Crystal; Space group; System; Functional; Remark; Result
NiAs-type MnSb (10-10) surface; P63/mmc; 14.2 Å thick film; GGA-PBEsol; -; "density of states within about 0.2 eV of the Fermi level 0.583 states/eV per atom; spin polarisation near the Fermi level 7.03 %; largest spin moment on one atom 3.369 μB"
Nb2WMo2; R-3m; -; GGA-PBE; -; density of states within about 0.2 eV of the Fermi level 0.526 states/eV per atom
KNi2S2; I4/mmm; -; r2SCAN meta-GGA; -; "density of states within about 0.2 eV of the Fermi level 0.815 states/eV per atom; spin polarisation near the Fermi level -36.80 %; largest spin moment on one atom 0.856 μB"
Pt2SSe2Te; P3m1; -; DFT-LDA; -; density of states within about 0.2 eV of the Fermi level 0.274 states/eV per atom
MnP-type PtSi; -; -; optB86b-vdW; -; density of states within about 0.2 eV of the Fermi level 0.234 states/eV per atom
NiAg2Cu2Al5 (010) surface; Cm; 4.1 Å thick film; GGA-PBEsol; -; density of states within about 0.2 eV of the Fermi level 0.626 states/eV per atom
ZrGa3; I4/mmm; -; GGA-PBEsol; -; "density of states within about 0.2 eV of the Fermi level 0.279 states/eV per atom; mean Fermi velocity 7.307 10⁵ m/s"
TaNb2C3 (001) surface; I4/mmm; 20.2 Å thick film; WC; -; density of states within about 0.2 eV of the Fermi level 0.327 states/eV per atom
TaSiC2 (11-20) surface; P63mc; 6.4 Å thick film; GGA-PBEsol; -; density of states within about 0.2 eV of the Fermi level 0.265 states/eV per atom
MnP-type NiSi (100) surface; Pnma; 15.3 Å thick film; PBE+D2; -; density of states within about 0.2 eV of the Fermi level 0.403 states/eV per atom
ThCr2Si2-type BaPd2As2 (100) surface; -; 9.0 Å thick film; GGA-PBE; -; density of states within about 0.2 eV of the Fermi level 0.462 states/eV per atom
L10 PtFe (110) surface; P4/mmm; 3.8 Å thick film; AM05; -; "density of states within about 0.2 eV of the Fermi level 0.980 states/eV per atom; spin polarisation near the Fermi level -58.66 %; largest spin moment on one atom 3.164 μB"
CoSi2; -; thin film exposing the (110) face, ~9 Å thick; optB88-vdW; -; density of states within about 0.2 eV of the Fermi level 0.540 states/eV per atom
VO2; -; thin film exposing the (100) face, t ≈ 11 Å, outermost O atoms replaced with S; DFT-LDA; -; "density of states within about 0.2 eV of the Fermi level 0.666 states/eV per atom; spin polarisation near the Fermi level 14.67 %"
CrB-type CaSi (001) surface; -; 3.9 Å thick film; RPBE; -; density of states within about 0.2 eV of the Fermi level 1.212 states/eV per atom
RhAl3; P4/mmm; -; WC; -; "density of states within about 0.2 eV of the Fermi level 0.387 states/eV per atom; mean Fermi velocity 7.268 10⁵ m/s"
MnSe (001) surface; Fm-3m; 5.1 Å thick film; GGA-PBE; -; "density of states within about 0.2 eV of the Fermi level 0.726 states/eV per atom; spin polarisation near the Fermi level -1.74 %; largest spin moment on one atom 3.864 μB"
Ag2CuAl2 (001) surface; Immm; 6.8 Å thick film; AM05; doubtful; density of states within about 0.2 eV of the Fermi level 0.500 states/eV per atom
NiCuAl2; P4/mmm; -; GGA-PBEsol; -; density of states within about 0.2 eV of the Fermi level 0.224 states/eV per atom
Co; Fm-3m; (001) surface, 5.2 Å film; WC; -; "density of states within about 0.2 eV of the Fermi level 1.487 states/eV per atom; spin polarisation near the Fermi level -78.83 %; largest spin moment on one atom 1.878 μB"
CoMoS2Se2; Cm; -; GGA-PBE; -; density of states within about 0.2 eV of the Fermi level 0.684 states/eV per atom
Nb (001) surface; -; 14.7 Å thick film; MS2; -; density of states within about 0.2 eV of the Fermi level 1.110 states/eV per atom
AuAg (010) surface; Pmmn; 6.1 Å thick film; GGA-PBEsol; -; density of states within about 0.2 eV of the Fermi level 0.352 states/eV per atom
C11b MoSi2 (001) surface; -; 15.6 Å thick film; vdW-DF-cx; -; density of states within about 0.2 eV of the Fermi level 0.245 states/eV per atom